manganese molybdenum nitride MnMoN2 in Pbcm / DFT (r2SCAN) / centroid of the Mn-projected phonon DOS: 178 cm⁻¹ / centroid of the Mo-projected phonon DOS: 286 cm⁻¹ / centroid of the N-projected phonon DOS: 526 cm⁻¹
MgZnSe2 in R3m / r2SCAN+rVV10 and r2SCAN / highest thickness-shear piezoelectric coupling K²: 0.9 % / highest transverse thin-film piezoelectric coefficient e31,f: 0.18 C m⁻² / largest energy harvesting figure of merit e31,f²/ε: 0.4 GPa
magnesium chromium oxide MgCr2O6 in Amm2 / r2SCAN+U / mean onsite force constant of the magnesium atoms: 168 N/m / mean onsite force constant of the chromium atoms: 756 N/m / mean onsite force constant of the oxygen atoms: 276 N/m
rubidium lithium lead oxide Rb2Li14Pb3O14 in Immm, 300 K / DFT (r2SCAN) / phonon frequency at which cumulative κ_lat reaches 50% of the total: 42 cm⁻¹ / phonon frequency at which cumulative κ_lat reaches 90% of the total: 195 cm⁻¹
MgAlO(PO4) in P21/c / DFT (r2SCAN) / vibrational frequency with the highest IR intensity: 1107 cm⁻¹ / highest infrared intensity among the vibrational modes: 797 km/mol / total integrated IR intensity: 5227 km/mol / highest polar LO phonon frequency: 1221 cm⁻¹
magnesium palladium fluoride MgPdF6 in P-31c / DFT (r2SCAN) / phonon free energy at 50 K: 61 meV/atom / phonon free energy at 100 K: 59 meV/atom / phonon free energy at 200 K: 49 meV/atom / phonon free energy at 298 K: 32 meV/atom / phonon free energy at 600 K: -59 meV/atom / phonon free energy at 1000 K: -235 meV/atom
Cs2RbAs2Cl9 in P-3m1 / r2SCAN+rVV10 / mean onsite force constant of the cesium atoms: 29 N/m / mean onsite force constant of the rubidium atoms: 13 N/m / mean onsite force constant of the arsenic atoms: 144 N/m / mean onsite force constant of the chlorine atoms: 52 N/m
Sr4PdO6 in R-3c, holes / r2SCAN with spin–orbit coupling / thermopower S with 1e+18 carriers/cm³ at 300 K: 590 μV/K / thermopower S with 1e+19 carriers/cm³ at 300 K: 394 μV/K / thermopower S with 1e+20 carriers/cm³ at 300 K: 214 μV/K / thermopower S with 1e+21 carriers/cm³ at 300 K: 101 μV/K